Calculated properties

Task: estimate the r2SCAN + spin-orbit coupling result for Sc3FeAl3Ge2 (space group P-62m).
Answer: orbital moments (spins along c, Fe) 0.052 μB and orbital moments (spins along a, Fe) 0.039 μB

Q: What does r2SCAN + spin-orbit coupling give for MnCrS4 (space group P2/m, #10)?
A: The orbital moments (spins along b, Mn) is 0.003 μB, the orbital moments (spins along b, Cr) is -0.019 μB, the orbital moments (spins along [1 0 −0.12], Mn) is 0.002 μB and the orbital moments (spins along [1 0 −0.12], Cr) is -0.017 μB.

Q: What does r2SCAN + spin-orbit coupling give for ScMn6Si6 (space group P6/mmm, #191)?
A: The orbital moments (spins along c, Mn) is 0.021 μB and the orbital moments (spins along a, Mn) is 0.015 μB.

Task: estimate the r2SCAN + spin-orbit coupling result for ZnInMoF6 (space group P312, #149).
Answer: orbital moments (spins along c, Mo) -0.075 μB and orbital moments (spins along [1 −1 0], Mo) -0.067 μB

Task: estimate the r2SCAN + spin-orbit coupling result for Na3Mn2SbO6 (space group C2/m).
Answer: orbital moments (spins along [0.31 0 1], Mn) 0.002 μB and orbital moments (spins along [1 0 0.03], Mn) 0.002 μB

Task: estimate the r2SCAN + spin-orbit coupling result for TaFe2Pd9 (space group P4/mmm, #123).
Answer: orbital moments (spins along c, Fe) 0.061 μB and orbital moments (spins along a, Fe) 0.065 μB

Task: estimate the r2SCAN + spin-orbit coupling result for Ti3Fe2Ga (space group P4/mmm, #123).
Answer: orbital moments (spins along c, Fe) 0.029 μB and orbital moments (spins along a, Fe) 0.031 μB

Task: estimate the r2SCAN + spin-orbit coupling result for LaZr2Co2 (space group I4/mmm, #139).
Answer: orbital moments (spins along c, Co) 0.037 μB and orbital moments (spins along a, Co) 0.029 μB

Task: estimate the r2SCAN + spin-orbit coupling result for C10H10Br4MnN2 (space group C2/c, #15).
Answer: orbital moments (spins along [1 0 −0.72], Mn) 0.014 μB and orbital moments (spins along b, Mn) 0.012 μB

Q: What does r2SCAN + spin-orbit coupling give for FePd9In2 (space group P4/mmm)?
A: The orbital moments (spins along c, Fe) is 0.058 μB.

Task: estimate the r2SCAN + spin-orbit coupling result for OsHCl6 (space group P-1).
Answer: orbital moments (spins along [−0.15 0.70 1], Os) -0.008 μB and orbital moments (spins along [1 −0.41 −0.41], Os) -0.028 μB

Q: What does r2SCAN + spin-orbit coupling give for LaMnIrSi2 (space group I-4m2, #119)?
A: The orbital moments (spins along b, Mn) is 0.052 μB, the orbital moments (spins along b, Ir) is 0.008 μB, the orbital moments (spins along [1 0 −0.01], Mn) is 0.059 μB and the orbital moments (spins along [1 0 −0.01], Ir) is 0.007 μB.

Q: What does r2SCAN + spin-orbit coupling give for FePt4Zn3 (space group Pmma, #51)?
A: The orbital moments (spins along b, Fe) is 0.036 μB and the orbital moments (spins along a, Fe) is 0.052 μB.

Task: estimate the r2SCAN + spin-orbit coupling result for V15Mn (space group Cmmm, #65).
Answer: orbital moments (spins along a, Mn) 0.009 μB and orbital moments (spins along c, Mn) 0.009 μB

Task: estimate the r2SCAN + spin-orbit coupling result for KCaMoF6 (space group P-31c, #163).
Answer: orbital moments (spins along c, Mo) -0.073 μB and orbital moments (spins along [1 −1 0], Mo) -0.065 μB

Q: What does r2SCAN + spin-orbit coupling give for VMnAl (space group P3m1, #156)?
A: The orbital moments (spins along c, Mn) is 0.013 μB and the orbital moments (spins along a, Mn) is 0.010 μB.

Q: What does r2SCAN + spin-orbit coupling give for Pt2FeAl (space group P4/mmm, #123)?
A: The orbital moments (spins along c, Pt) is 0.041 μB, the orbital moments (spins along c, Fe) is 0.089 μB, the orbital moments (spins along a, Pt) is 0.038 μB and the orbital moments (spins along a, Fe) is 0.048 μB.

Task: estimate the r2SCAN + spin-orbit coupling result for Ba3Ti2VO8 (space group P-3m1).
Answer: orbital moments (spins along [0.01 0.03 1], V) -0.024 μB

Task: estimate the r2SCAN + spin-orbit coupling result for FeF3 (space group Fd-3m).
Answer: orbital moments (spins along c, Fe) 0.011 μB and orbital moments (spins along a, Fe) 0.011 μB

Task: estimate the r2SCAN + spin-orbit coupling result for CrFeSi (space group Cmmm, #65).
Answer: orbital moments (spins along c, Fe) 0.020 μB and orbital moments (spins along a, Fe) 0.012 μB

Q: What does r2SCAN + spin-orbit coupling give for Sr2InRuO6 (space group Fm-3m, #225)?
A: The orbital moments (spins along c, Ru) is -0.022 μB and the orbital moments (spins along a, Ru) is -0.020 μB.

Task: estimate the r2SCAN + spin-orbit coupling result for VFe2Pd8 (space group C2/m, #12).
Answer: orbital moments (spins along [0.60 0 1], V) 0.017 μB, orbital moments (spins along [0.60 0 1], Fe) 0.060 μB, orbital moments (spins along b, V) 0.007 μB and orbital moments (spins along b, Fe) 0.059 μB

Q: What does r2SCAN + spin-orbit coupling give for Fe2IrPt2 (space group Immm, #71)?
A: The orbital moments (spins along b, Fe) is 0.072 μB, the orbital moments (spins along b, Pt) is 0.025 μB, the orbital moments (spins along c, Fe) is 0.093 μB and the orbital moments (spins along c, Pt) is 0.064 μB.

Task: estimate the r2SCAN + spin-orbit coupling result for V4CrAl (space group C2/m, #12).
Answer: orbital moments (spins along [0.13 0 1], Cr) -0.011 μB and orbital moments (spins along b, Cr) -0.011 μB